Relaxed structures from a DFT study of these cases:
- an O vacancy with added S near the interface of amorphous La2O3 on amorphous SiO2
- an O vacancy near the interface of amorphous La2O3 on amorphous SiO2

They can include metastable forms and reference structures, such as a clean host or a free molecule. Learned potentials proposed many of the starting structures, and made any amorphous part.

A periodic cell (La36O123SSi35, charge +4), relaxed in r2SCAN:
195
Lattice="11 0 0 0 11 0 0 0 26.0342" pbc="T T T"
Si 1.35 3.809 0.054
O 4.487 5.788 0.061
O 5.79 8.056 0.141
O 0.891 8.173 0.228
La 1.343 0.66 0.408
O 7.394 10.867 0.545
O 2.828 3.44 0.694
La 10.211 6.464 0.652
O 9.94 0.403 0.816
La 8.776 2.873 0.752
O 3.029 10.182 0.956
O 0.233 3.157 1.072
La 2.671 6.995 1.09
O 5.828 3.32 1.766
O 9.007 4.888 2.051
La 7.281 8.805 2.164
O 5.396 10.37 2.263
O 0.854 5.91 2.371
O 9.54 8.178 2.438
O 1.288 0.356 2.86
O 8.65 2.117 3.011
La 3.562 3.723 2.955
O 2.973 7.882 3.212
La 10.069 0.015 3.306
La 6.349 1.249 3.256
La 3.273 10.274 3.272
La 7.097 5.104 3.356
La 10.697 3.943 3.545
O 3.893 1.702 3.81
O 7.825 10.397 3.91
O 6.732 7.38 3.967
La 0.421 7.51 3.97
O 4.94 5.002 4.33
O 1.904 3.838 4.612
O 10.71 1.762 4.961
O 10.557 5.644 5.177
La 4.376 7.24 5.165
O 7.733 4.105 5.324
O 10.494 9.376 5.273
La 1.963 1.651 5.467
O 6.233 1.5 5.657
La 8.051 8.791 5.687
La 8.576 1.754 5.936
O 1.968 7.422 5.865
O 2.841 10.51 5.921
La 5.553 3.806 6.401
O 5.725 8.628 6.533
La 1.772 5.229 6.654
La 1.194 9.332 6.949
O 4.173 5.703 7.045
La 9.11 5.392 7.143
O 7.962 10.745 7.182
La 5.645 10.847 7.413
O 2.011 2.82 7.59
O 8.362 7.616 7.729
O 9.252 2.998 7.78
O 6.861 4.896 7.978
O 0.176 5.676 8.208
O 5.397 2.2 8.399
La 6.091 7.088 8.551
O 0.206 10.773 8.775
O 2.429 8.546 8.926
La 10.977 2.143 9.171
La 8.896 9.836 9.326
La 3.426 2.868 9.425
La 7.484 3.148 9.445
O 6.387 9.429 9.355
S 3.296 7.503 9.764
O 8.909 1.357 10.217
O 8.889 4.989 10.324
O 1.046 3.756 10.536
La 0.043 5.938 10.456
O 2.268 1.301 10.612
O 10.669 8.52 10.749
La 1.531 10.045 10.708
O 6.016 6.694 11.008
O 3.51 8.315 11.165
O 3.918 4.007 11.534
O 6.441 2.969 11.613
O 8.283 9.903 11.607
La 6.101 9.007 11.655
La 7.767 5.452 12.311
La 8.166 1.149 12.432
O 5.699 0.202 12.474
La 1.784 2.871 12.511
Si 5.167 3.479 12.461
La 3.956 6.321 12.746
O 10.21 6.315 12.869
O 10.986 1.559 12.959
O 1.646 5.331 13.002
La 9.862 8.781 12.984
O 1.221 9.658 13.016
O 8.717 3.422 13.293
O 5.607 4.77 13.321
O 4.417 2.325 13.375
O 7.756 7.663 13.379
Si 4.807 0.752 13.685
O 3.348 0.045 13.859
Si 0.349 5.761 13.886
O 5.283 7.815 13.904
O 9.463 10.845 14.099
Si 2.002 10.226 14.309
Si 10.61 0.93 14.425
Si 6.728 7.863 14.635
O 10.754 4.49 14.696
Si 9.376 3.587 14.754
O 0.79 6.964 14.926
O 5.768 0.716 14.991
O 0.982 0.269 15.071
O 2.487 8.942 15.19
O 6.999 9.354 15.222
O 9.909 2.143 15.304
O 3.337 6.328 15.382
O 8.219 4.343 15.639
Si 2.133 7.455 15.715
O 7.089 6.755 15.773
Si 6.44 10.646 16.016
O 5.529 4.766 16.207
Si 7.094 5.253 16.4
Si 4.099 5.413 16.582
O 7.671 0.347 16.783
O 2.997 4.291 16.968
O 5.256 10.197 17.008
O 2.005 7.513 17.318
O 0.887 2.837 17.755
O 4.341 6.454 17.797
O 7.505 5.208 17.978
Si 8.186 1.166 18.071
O 9.795 1.331 18.111
O 7.479 2.622 18.124
Si 2.321 3.444 18.176
Si 3.212 7.449 18.419
O 3.372 2.281 18.566
Si 5.097 9.853 18.572
O 3.839 8.878 18.741
Si 10.657 2.536 18.775
O 9.665 3.827 18.923
Si 8.044 3.955 18.864
O 6.493 9.17 19.08
O 4.793 0.203 19.41
O 7.781 0.414 19.435
O 1.952 4.36 19.467
Si 3.678 1.289 19.805
O 2.666 6.838 19.781
Si 7.577 9.938 20.011
O 0.235 2.138 20.248
O 9.019 9.229 20.215
O 2.326 0.528 20.263
O 7.474 4.009 20.388
Si 2.428 5.448 20.543
O 4.249 2.201 21.03
Si 1.011 0.992 21.097
O 0.305 8.183 21.135
O 3.798 4.872 21.188
Si 10.216 9.365 21.312
O 10.976 10.777 21.283
O 6.829 10.104 21.431
O 1.38 5.846 21.728
Si 4.304 3.538 21.916
Si 7.357 3.762 21.963
Si 1.279 7.412 22.166
O 2.826 7.986 22.185
O 1.591 1.534 22.521
O 7.935 2.322 22.485
O 5.801 3.79 22.469
O 8.086 4.962 22.765
O 9.505 9.212 22.759
Si 6.278 10.015 22.891
O 4.726 9.589 23.108
O 3.431 3.321 23.291
Si 3.842 8.242 23.384
O 6.351 0.463 23.637
O 0.752 7.699 23.68
Si 2.405 2.115 23.784
O 4.866 7.061 23.791
O 7.119 8.942 23.765
Si 7.55 1.57 23.868
Si 8.691 8.602 23.971
O 8.879 7.02 24.223
Si 8.225 5.518 24.26
O 8.829 0.782 24.511
O 0.928 10.288 24.643
O 3.343 1.229 24.779
O 1.268 2.796 24.764
O 2.986 8.539 24.756
Si 1.292 8.768 24.81
O 7.023 2.583 25.002
O 6.746 5.705 24.982
O 9.147 4.699 25.26
Si 5.509 6.749 25.272
O 9.132 9.249 25.402
La 4.966 3.542 25.551
O 1.224 5.366 25.786
Si 8.83 10.803 25.843
La 4.895 10.386 25.887

A periodic cell (La36O123SSi35, charge +4), relaxed in r2SCAN:
195
Lattice="11 0 0 0 11 0 0 0 26.0342" pbc="T T T"
Si 1.35 3.836 0.095
O 4.472 5.828 0.082
O 5.785 8.089 0.135
O 0.841 8.173 0.186
La 1.354 0.667 0.384
O 7.418 10.868 0.557
La 8.796 2.856 0.74
La 10.215 6.435 0.732
O 9.979 0.369 0.816
O 2.814 3.449 0.761
O 3.033 10.149 0.916
O 0.202 3.206 1.089
La 2.653 7.074 1.076
O 5.774 3.415 1.882
O 8.928 4.867 2.132
La 7.304 8.81 2.189
O 5.421 10.413 2.249
O 0.887 5.953 2.381
O 9.569 8.172 2.516
O 1.327 0.452 2.842
O 8.728 2.017 2.947
La 3.49 3.815 3.035
La 3.294 10.309 3.225
La 6.415 1.241 3.273
O 2.986 7.916 3.253
La 10.122 10.945 3.315
La 6.993 5.064 3.39
La 10.571 3.808 3.621
O 3.918 1.816 3.909
O 6.606 7.363 3.917
O 7.875 10.351 3.939
La 0.452 7.429 4.07
O 1.783 3.773 4.6
O 4.757 5.051 4.671
O 10.729 1.709 5.039
La 4.388 7.355 5.141
O 7.751 3.927 5.205
O 10.575 5.554 5.257
O 10.623 9.35 5.327
La 2.041 1.607 5.45
O 6.254 1.34 5.622
O 2.913 10.354 5.693
La 8.087 8.685 5.763
La 8.582 1.475 6.045
O 2.013 7.287 5.991
La 5.445 3.374 6.385
O 5.798 8.422 6.63
La 1.708 5.074 6.696
La 8.988 5.129 7.023
La 1.34 9.378 6.954
O 8.037 10.514 7.21
O 2.938 2.979 7.266
La 5.53 10.577 7.646
O 8.476 7.361 7.669
O 9.034 2.828 7.808
O 6.6 4.768 7.839
O 0.069 4.834 8.196
O 3.758 6.609 8.332
O 5.692 1.953 8.398
O 0.241 10.797 8.661
La 6.299 6.96 8.761
O 3.511 10.849 8.925
S 2.55 7.238 9.145
La 10.86 2.228 9.323
La 3.609 2.127 9.409
O 6.569 9.259 9.441
La 9.028 9.869 9.367
La 7.395 3.151 9.491
O 8.916 1.382 10.28
O 8.523 5.244 10.252
La 10.806 5.934 10.331
La 1.773 10.059 10.46
O 3.057 7.719 10.591
O 10.713 8.506 10.602
O 1.827 1.39 10.722
O 0.375 3.791 10.892
O 5.941 6.747 11.133
O 3.845 3.784 11.363
O 6.411 2.901 11.649
La 6.257 9.046 11.741
O 8.391 9.932 11.653
O 5.606 0.198 12.377
Si 5.064 3.414 12.386
La 7.678 5.466 12.41
La 8.222 1.183 12.514
La 1.622 2.911 12.538
La 3.946 6.363 12.577
O 10.219 6.311 12.792
La 10.019 8.801 12.92
O 1.39 9.716 12.867
O 10.807 1.547 13.002
O 1.7 5.378 12.961
O 5.457 4.749 13.209
O 8.649 3.442 13.34
O 4.373 2.305 13.391
O 7.833 7.731 13.404
Si 4.839 0.759 13.671
Si 0.366 5.751 13.801
O 5.339 7.802 13.864
O 3.457 10.992 14
O 9.469 10.75 14.203
Si 2.052 10.216 14.255
Si 10.579 0.886 14.472
O 10.803 4.427 14.571
Si 6.762 7.884 14.641
Si 9.397 3.578 14.762
O 5.959 0.758 14.86
O 0.755 6.929 14.889
O 1.01 0.252 15.006
O 2.438 8.893 15.13
O 9.889 2.127 15.345
O 3.337 6.304 15.318
O 6.973 9.352 15.288
O 8.303 4.384 15.683
Si 2.118 7.405 15.66
O 7.129 6.755 15.753
Si 6.508 10.722 15.995
O 5.575 4.766 16.151
Si 7.127 5.266 16.405
Si 4.124 5.398 16.502
O 7.752 0.386 16.774
O 3.048 4.252 16.902
O 5.275 10.438 16.989
O 2.005 7.457 17.268
O 4.363 6.439 17.721
O 0.898 2.875 17.754
O 7.496 5.238 17.994
Si 8.215 1.203 18.083
O 7.506 2.659 18.122
Si 2.347 3.472 18.139
O 9.822 1.365 18.176
Si 3.249 7.457 18.329
O 3.858 8.914 18.542
Si 5.091 9.932 18.507
O 3.364 2.3 18.59
Si 10.679 2.595 18.794
O 9.681 3.882 18.924
Si 8.057 3.991 18.874
O 6.485 9.227 19.006
O 7.754 0.459 19.437
O 1.995 4.459 19.38
O 4.748 0.199 19.452
O 2.777 6.91 19.75
Si 3.651 1.308 19.831
Si 7.553 9.968 19.978
O 9.006 9.278 20.192
O 2.295 0.554 20.292
O 0.267 2.233 20.274
O 7.497 4.027 20.403
Si 2.463 5.518 20.485
Si 0.992 1.052 21.121
O 4.222 2.221 21.059
O 0.331 8.286 21.085
O 3.787 4.897 21.184
Si 10.203 9.427 21.288
O 10.916 10.867 21.296
O 6.788 10.079 21.398
O 1.375 5.921 21.632
Si 4.292 3.572 21.924
Si 7.354 3.787 21.977
Si 1.282 7.474 22.107
O 2.837 8.025 22.162
O 7.921 2.35 22.52
O 5.794 3.823 22.462
O 1.582 1.577 22.55
O 9.499 9.215 22.733
O 8.082 4.979 22.791
Si 6.281 10.001 22.875
O 4.728 9.598 23.137
O 3.431 3.371 23.312
Si 3.833 8.25 23.383
O 6.379 0.442 23.631
O 0.738 7.725 23.62
O 7.123 8.919 23.736
Si 2.412 2.16 23.8
O 4.855 7.067 23.794
Si 7.533 1.584 23.892
Si 8.7 8.601 23.953
O 8.895 7.027 24.239
Si 8.221 5.538 24.286
O 8.834 0.839 24.549
O 0.928 10.301 24.62
O 2.957 8.526 24.743
O 3.357 1.272 24.791
O 1.281 2.824 24.801
Si 1.263 8.772 24.774
O 6.96 2.563 25.04
O 6.739 5.729 25.003
O 9.128 4.711 25.297
Si 5.501 6.775 25.278
O 9.134 9.268 25.375
La 4.934 3.578 25.61
O 1.243 5.39 25.808
Si 8.849 10.808 25.846
La 4.924 10.404 25.869

A periodic cell (La36O123SSi35, charge +2), relaxed in r2SCAN:
195
Lattice="11 0 0 0 11 0 0 0 26.0342" pbc="T T T"
O 4.477 5.766 0.043
Si 1.338 3.789 0.074
O 5.797 8.028 0.125
O 0.887 8.132 0.218
La 1.309 0.635 0.389
O 7.367 10.843 0.514
O 2.812 3.426 0.722
La 10.197 6.423 0.72
O 9.912 0.369 0.827
La 8.764 2.843 0.79
O 3.009 10.173 0.913
O 0.214 3.125 1.066
La 2.648 6.935 1.115
O 5.827 3.269 1.751
O 8.995 4.829 2.075
La 7.288 8.776 2.195
O 5.378 10.324 2.259
O 0.857 5.858 2.397
O 9.537 8.068 2.436
O 1.251 0.367 2.773
O 8.671 2.074 3.02
La 3.514 3.657 3.017
O 2.916 7.854 3.208
La 6.353 1.211 3.295
La 3.227 10.262 3.256
La 10.084 0.014 3.374
La 7.087 5.093 3.394
La 10.668 3.885 3.627
O 3.854 1.642 3.848
O 7.841 10.348 3.881
O 6.694 7.364 3.959
La 0.436 7.453 4.043
O 4.922 4.957 4.3
O 1.886 3.771 4.679
O 10.704 1.72 5.02
O 10.56 5.596 5.19
La 4.369 7.216 5.161
O 7.762 4.131 5.331
O 10.55 9.319 5.34
O 6.272 1.533 5.571
La 1.96 1.604 5.588
O 2.714 10.378 5.7
La 8.005 8.807 5.771
O 1.99 7.346 5.927
La 8.55 1.709 6.069
La 5.582 3.78 6.44
O 5.679 8.564 6.568
La 1.847 5.152 6.774
O 4.226 5.709 6.997
La 1.263 9.277 6.998
La 9.126 5.41 7.166
O 8.014 10.696 7.204
O 2.14 2.791 7.642
La 5.505 10.729 7.629
O 8.356 7.595 7.721
O 9.286 3.037 7.818
O 6.871 4.917 7.973
O 0.211 5.741 8.209
O 5.659 2.197 8.343
La 5.996 7.028 8.584
O 0.238 10.719 8.691
O 3.557 10.989 8.909
La 10.992 2.114 9.262
La 8.952 9.798 9.325
La 3.578 2.207 9.441
O 6.454 9.328 9.369
La 7.528 3.213 9.49
S 3.067 7.446 9.738
O 8.926 1.368 10.227
O 8.797 5.142 10.337
La 0.023 6.016 10.468
La 1.781 10.05 10.553
O 0.693 3.78 10.68
O 10.673 8.536 10.693
O 1.904 1.322 10.845
O 5.998 6.694 11.021
O 3.546 8.377 11.098
O 3.861 3.851 11.432
O 6.403 2.893 11.598
La 6.094 9.034 11.64
O 8.292 9.934 11.602
La 7.73 5.505 12.332
La 8.182 1.168 12.428
Si 5.109 3.437 12.404
O 5.652 0.203 12.476
La 1.648 2.935 12.52
La 3.954 6.321 12.458
O 1.626 5.442 12.938
O 10.168 6.368 12.893
La 9.915 8.842 12.909
O 1.264 9.736 12.93
O 10.814 1.611 13.011
O 5.538 4.765 13.214
O 8.642 3.446 13.32
O 4.402 2.333 13.409
O 7.767 7.732 13.372
Si 4.803 0.773 13.706
O 5.272 7.78 13.834
Si 0.335 5.794 13.855
O 3.373 0.048 13.956
O 9.413 10.822 14.175
Si 1.986 10.25 14.271
Si 10.543 0.934 14.461
O 10.78 4.454 14.605
Si 6.694 7.872 14.592
Si 9.371 3.594 14.743
O 0.952 0.282 15.045
O 5.814 0.756 14.986
O 0.757 6.937 14.963
O 2.424 8.943 15.153
O 6.917 9.343 15.249
O 9.862 2.159 15.362
O 3.328 6.327 15.356
O 8.268 4.392 15.667
O 7.071 6.764 15.742
Si 2.128 7.448 15.678
Si 6.432 10.667 16.014
O 5.54 4.76 16.176
Si 7.096 5.273 16.381
Si 4.102 5.413 16.524
O 7.68 0.322 16.807
O 3.017 4.274 16.94
O 5.232 10.285 17.023
O 2.022 7.524 17.292
O 0.898 2.831 17.751
O 4.35 6.436 17.762
O 7.485 5.217 17.975
Si 8.193 1.166 18.073
O 9.802 1.327 18.132
O 7.488 2.624 18.113
Si 2.341 3.437 18.148
Si 3.231 7.442 18.378
O 3.378 2.263 18.549
Si 5.1 9.872 18.567
O 3.868 8.864 18.721
Si 10.663 2.545 18.768
Si 8.047 3.964 18.845
O 9.672 3.84 18.893
O 6.51 9.195 19.052
O 1.982 4.356 19.441
O 4.779 0.188 19.454
O 7.783 0.437 19.455
O 2.684 6.839 19.747
Si 3.666 1.289 19.807
Si 7.582 9.95 20.006
O 9.028 9.244 20.207
O 2.305 0.538 20.258
O 0.23 2.161 20.252
O 7.503 4.004 20.381
Si 2.443 5.455 20.512
O 4.226 2.215 21.023
Si 1 1.011 21.104
O 0.322 8.206 21.122
O 3.806 4.886 21.178
Si 10.219 9.373 21.314
O 10.96 10.798 21.293
O 6.826 10.078 21.423
O 1.373 5.848 21.679
Si 4.302 3.55 21.914
Si 7.369 3.747 21.956
Si 1.285 7.407 22.148
O 2.837 7.966 22.168
O 5.808 3.786 22.435
O 1.591 1.549 22.521
O 7.935 2.301 22.473
O 8.101 4.936 22.768
O 9.503 9.188 22.752
Si 6.276 9.997 22.888
O 4.725 9.568 23.092
O 3.426 3.34 23.28
Si 3.846 8.22 23.378
O 6.352 0.448 23.618
O 0.757 7.665 23.66
Si 2.413 2.129 23.787
O 4.874 7.04 23.773
O 7.121 8.921 23.751
Si 7.55 1.554 23.865
Si 8.692 8.578 23.97
O 8.878 6.997 24.211
Si 8.228 5.494 24.271
O 8.826 0.755 24.5
O 0.921 10.242 24.613
O 2.985 8.502 24.743
O 3.355 1.239 24.765
O 1.271 2.796 24.763
Si 1.292 8.727 24.807
O 7.023 2.571 24.987
O 6.743 5.681 24.971
O 9.141 4.676 25.275
Si 5.505 6.723 25.262
O 9.128 9.231 25.395
La 4.966 3.503 25.619
O 1.214 5.342 25.794
Si 8.812 10.781 25.842
La 4.899 10.354 25.914

A periodic cell (La36O123SSi35, charge +5, net moment 1 μB), relaxed in r2SCAN:
195
Lattice="11 0 0 0 11 0 0 0 26.0342" pbc="T T T"
Si 1.474 3.794 0.009
O 4.544 5.825 0.149
O 5.819 8.099 0.174
O 0.894 8.209 0.228
La 1.421 0.667 0.391
La 10.435 6.313 0.49
O 7.468 10.963 0.52
La 8.841 2.902 0.712
O 2.914 3.327 0.656
O 10.008 0.488 0.768
O 0.293 3.29 1.033
O 3.087 10.124 0.955
La 2.793 7.218 1.093
O 5.928 3.407 1.716
O 9.118 5.018 1.996
La 7.4 8.942 2.146
O 5.482 10.473 2.236
O 1.001 6.006 2.329
O 9.646 8.633 2.749
O 1.383 0.493 2.846
La 3.592 3.848 2.906
O 8.739 2.248 2.956
La 6.424 1.383 3.203
O 3.007 8.031 3.229
La 10.163 0.075 3.285
La 7.172 5.164 3.256
La 3.371 10.417 3.268
La 10.776 4.026 3.526
O 3.957 1.845 3.773
O 6.832 7.458 3.863
La 0.52 7.61 3.966
O 7.881 10.598 3.962
O 5.023 5.096 4.233
O 2.008 3.954 4.668
O 10.782 1.914 4.976
La 4.487 7.325 5.013
O 10.634 5.74 5.135
O 7.806 4.181 5.264
La 2.04 1.765 5.446
O 10.757 9.547 5.369
O 6.271 1.608 5.596
La 8.232 8.91 5.591
La 8.634 1.818 5.926
O 2.064 7.484 5.892
O 3.114 10.618 5.863
La 5.635 3.915 6.35
O 5.846 8.701 6.416
La 1.905 5.321 6.747
O 4.362 5.903 6.916
La 1.46 9.436 6.934
La 9.185 5.442 7.012
O 8.016 10.803 7.13
La 5.626 10.965 7.185
O 2.173 2.862 7.623
O 8.415 7.662 7.596
O 9.271 3.095 7.802
O 6.95 5.009 7.928
O 0.196 5.691 8.249
La 6.142 7.22 8.239
O 5.598 2.309 8.317
O 0.239 10.679 8.769
O 2.893 8.352 9.087
La 0.011 2.124 9.154
La 8.904 9.849 9.27
La 3.575 2.432 9.389
O 6.529 9.269 9.395
La 7.524 3.277 9.453
S 3.134 7.023 9.798
O 8.934 1.392 10.199
La 10.821 5.95 10.491
O 4.532 7.149 10.481
O 8.537 5.226 10.581
La 1.494 9.954 10.631
O 1.953 1.262 10.654
O 0.578 3.736 10.725
O 10.552 8.533 10.744
O 2.205 7.09 11.033
O 3.831 3.808 11.428
La 6.1 9.13 11.603
O 8.237 9.941 11.618
O 6.475 2.989 11.683
O 5.629 0.199 12.445
La 8.247 1.157 12.398
Si 5.095 3.451 12.399
La 1.625 2.766 12.474
La 7.838 5.253 12.701
O 10.866 1.408 13.027
La 3.639 6.246 12.983
O 10.208 6.264 13.047
La 9.821 8.758 12.981
O 1.244 9.59 12.979
O 5.448 4.844 13.167
O 7.635 7.662 13.234
O 4.451 2.334 13.429
O 8.926 3.339 13.362
O 1.577 5.093 13.376
Si 4.774 0.747 13.697
O 3.298 0.061 13.843
O 5.188 7.797 13.763
Si 0.277 5.696 14.138
O 9.375 10.738 14.204
Si 1.983 10.185 14.288
Si 10.543 0.806 14.509
Si 6.625 7.807 14.525
Si 9.367 3.482 14.913
O 5.731 0.612 14.994
O 0.934 0.149 15.1
O 10.567 4.573 15.069
O 0.765 6.971 15.068
O 2.506 8.918 15.174
O 6.911 9.232 15.236
O 9.918 2.044 15.42
O 3.305 6.364 15.499
O 7.026 6.58 15.541
O 7.997 4.133 15.565
Si 2.104 7.5 15.826
Si 6.372 10.542 16.036
O 5.413 4.722 16.24
Si 6.992 5.155 16.357
Si 4.019 5.399 16.684
O 7.58 0.252 16.837
O 2.883 4.315 17.033
O 5.171 10.076 17.007
O 2.015 7.617 17.418
O 0.864 2.749 17.78
O 7.494 5.165 17.902
O 4.305 6.423 17.897
Si 8.128 1.109 18.095
O 9.74 1.268 18.107
O 7.434 2.577 18.126
Si 2.264 3.407 18.228
Si 3.199 7.443 18.532
O 3.385 2.299 18.578
Si 5.102 9.811 18.598
Si 10.613 2.461 18.778
Si 8.018 3.922 18.833
O 9.636 3.771 18.884
O 3.878 8.828 18.919
O 6.533 9.154 19.034
O 4.816 0.2 19.374
O 7.766 0.397 19.493
O 1.868 4.291 19.535
Si 3.7 1.278 19.793
O 2.579 6.78 19.832
Si 7.595 9.893 20.011
O 2.337 0.525 20.23
O 9.047 9.203 20.204
O 0.179 2.068 20.254
O 7.461 4.047 20.354
Si 2.376 5.383 20.594
O 4.288 2.163 21.03
Si 1.022 0.953 21.083
O 3.777 4.822 21.18
O 0.298 8.115 21.161
Si 10.233 9.321 21.315
O 0.032 10.708 21.289
O 6.819 9.976 21.42
O 1.371 5.79 21.812
Si 4.324 3.505 21.909
Si 7.366 3.804 21.934
Si 1.282 7.37 22.201
O 2.833 7.944 22.213
O 1.617 1.515 22.492
O 7.973 2.375 22.451
O 5.815 3.804 22.452
O 8.063 5.031 22.73
O 9.498 9.207 22.756
Si 6.294 10.003 22.889
O 4.741 9.582 23.124
O 3.478 3.271 23.295
Si 3.854 8.237 23.402
O 6.393 0.483 23.564
O 0.743 7.692 23.708
Si 7.588 1.593 23.818
Si 2.444 2.062 23.758
O 4.878 7.067 23.848
O 7.132 8.975 23.822
Si 8.708 8.629 23.997
Si 8.236 5.548 24.236
O 8.896 7.046 24.255
O 8.875 0.806 24.448
O 0.927 10.311 24.628
O 3.363 1.143 24.739
O 1.319 2.759 24.746
O 2.98 8.56 24.755
Si 1.289 8.794 24.802
O 7.057 2.589 24.968
O 6.777 5.722 25.006
O 9.198 4.689 25.168
Si 5.548 6.778 25.323
O 9.17 9.293 25.417
La 5.037 3.601 25.521
O 1.435 5.354 25.711
Si 8.897 10.867 25.804
La 4.955 10.432 25.866

A periodic cell (La36O123SSi35, charge +5, net moment 1 μB), relaxed in r2SCAN:
195
Lattice="11 0 0 0 11 0 0 0 26.0342" pbc="T T T"
Si 1.351 3.818 0.047
O 4.488 5.805 0.08
O 5.794 8.07 0.15
O 0.885 8.185 0.23
La 1.345 0.667 0.406
La 10.217 6.471 0.624
O 7.401 10.884 0.56
La 8.776 2.881 0.734
O 2.831 3.452 0.682
O 9.946 0.42 0.809
O 3.026 10.177 0.962
O 0.234 3.176 1.074
La 2.671 7.023 1.087
O 5.822 3.353 1.781
O 8.999 4.92 2.047
La 7.274 8.828 2.152
O 5.399 10.386 2.26
O 0.841 5.934 2.365
O 9.549 8.274 2.484
O 1.287 0.367 2.888
La 3.561 3.752 2.932
O 8.644 2.133 2.999
La 6.337 1.272 3.236
O 2.955 7.89 3.236
La 10.055 0.008 3.278
La 7.076 5.114 3.329
La 3.278 10.283 3.264
La 10.685 3.954 3.518
O 3.888 1.73 3.792
O 7.809 10.431 3.943
O 6.724 7.4 3.966
La 0.411 7.527 3.955
O 4.924 5.026 4.346
O 1.896 3.862 4.597
O 10.694 1.773 4.962
O 10.553 5.655 5.169
La 4.362 7.25 5.174
O 7.713 4.103 5.306
O 10.477 9.403 5.288
La 1.952 1.672 5.42
O 6.201 1.505 5.667
La 8.033 8.799 5.661
La 8.554 1.746 5.904
O 1.943 7.458 5.912
O 2.842 10.533 5.924
La 5.536 3.814 6.383
La 1.749 5.236 6.629
O 5.721 8.62 6.55
La 1.156 9.394 6.896
La 9.097 5.375 7.093
O 4.153 5.721 7.083
O 7.933 10.749 7.193
La 5.611 10.856 7.388
O 1.982 2.831 7.582
O 8.34 7.599 7.733
O 9.226 3.004 7.766
O 6.859 4.893 7.966
O 0.155 5.66 8.209
O 5.371 2.2 8.402
La 6.144 7.082 8.539
O 0.192 10.789 8.784
O 2.782 8.83 8.85
La 10.965 2.184 9.126
La 8.875 9.859 9.303
La 3.412 2.893 9.403
La 7.456 3.129 9.431
O 6.371 9.385 9.386
S 3.225 7.638 9.679
O 8.898 1.349 10.207
O 8.817 4.997 10.353
O 1.01 3.781 10.533
La 10.941 5.92 10.455
O 2.246 1.337 10.609
O 10.721 8.508 10.719
La 1.45 10.158 10.739
O 5.921 6.701 11.043
O 3.288 8.137 11.126
O 3.913 3.997 11.536
O 6.439 2.942 11.611
O 8.314 9.877 11.599
La 6.165 8.983 11.692
La 8.18 1.136 12.431
La 7.746 5.413 12.366
O 5.707 0.173 12.457
La 1.759 2.898 12.511
Si 5.155 3.433 12.452
O 0.017 1.488 12.927
La 3.996 6.273 12.852
O 10.201 6.294 12.89
O 1.659 5.351 12.992
La 9.886 8.754 12.993
O 1.243 9.619 13.017
O 4.394 2.278 13.348
O 8.747 3.399 13.278
O 5.608 4.7 13.347
O 7.765 7.662 13.373
Si 4.817 0.716 13.675
Si 0.361 5.749 13.891
O 5.31 7.806 13.937
O 3.377 10.979 13.854
O 9.48 10.808 14.088
Si 2.023 10.185 14.317
Si 10.634 0.888 14.409
Si 9.403 3.559 14.745
O 10.796 4.441 14.666
Si 6.761 7.862 14.656
O 0.79 6.935 14.948
O 5.795 0.704 14.967
O 1.002 0.234 15.064
O 2.495 8.901 15.198
O 7.032 9.353 15.23
O 9.934 2.108 15.274
O 3.347 6.302 15.403
O 8.247 4.33 15.618
Si 2.134 7.422 15.741
O 7.141 6.739 15.766
Si 6.461 10.65 16.017
O 5.56 4.771 16.212
Si 7.13 5.239 16.405
Si 4.123 5.394 16.61
O 7.688 0.36 16.774
O 3.028 4.267 16.98
O 5.271 10.203 17
O 2.01 7.48 17.34
O 0.897 2.837 17.752
O 4.357 6.442 17.816
O 7.545 5.203 17.975
Si 8.2 1.166 18.075
O 9.808 1.33 18.11
O 7.494 2.623 18.13
Si 2.329 3.438 18.189
Si 3.226 7.439 18.435
O 3.37 2.275 18.596
Si 5.106 9.851 18.564
O 3.844 8.878 18.72
Si 10.673 2.529 18.78
O 9.682 3.817 18.944
Si 8.063 3.95 18.877
O 6.5 9.163 19.07
O 4.804 0.197 19.407
O 7.789 0.405 19.431
O 1.948 4.375 19.46
Si 3.687 1.272 19.822
O 2.693 6.841 19.805
Si 7.579 9.93 20.008
O 0.262 2.126 20.245
O 9.018 9.22 20.221
O 2.342 0.501 20.283
O 7.473 4.016 20.392
Si 2.431 5.445 20.551
Si 1.022 0.976 21.101
O 4.262 2.177 21.052
O 0.302 8.175 21.14
O 3.796 4.85 21.189
Si 10.216 9.359 21.314
O 10.978 10.77 21.286
O 6.822 10.1 21.425
O 1.387 5.844 21.738
Si 4.308 3.524 21.923
Si 7.357 3.771 21.966
Si 1.278 7.41 22.171
O 2.823 7.992 22.194
O 1.594 1.526 22.528
O 7.939 2.334 22.491
O 5.801 3.79 22.481
O 8.079 4.976 22.766
O 9.506 9.214 22.765
Si 6.275 10.02 22.886
O 4.724 9.596 23.118
O 3.437 3.313 23.303
Si 3.84 8.248 23.389
O 6.349 0.47 23.632
O 0.749 7.703 23.686
Si 2.403 2.111 23.786
O 4.863 7.068 23.804
O 7.116 8.953 23.77
Si 7.545 1.577 23.866
Si 8.687 8.611 23.974
O 8.873 7.03 24.237
Si 8.219 5.529 24.26
O 8.824 0.793 24.514
O 0.925 10.299 24.649
O 3.336 1.223 24.79
O 1.265 2.797 24.765
O 2.983 8.55 24.763
Si 1.288 8.778 24.809
O 7.014 2.584 25.008
O 6.742 5.709 24.992
O 9.148 4.708 25.257
Si 5.51 6.762 25.282
O 9.126 9.258 25.41
La 4.963 3.567 25.524
O 1.222 5.378 25.785
Si 8.831 10.813 25.843
La 4.886 10.4 25.869
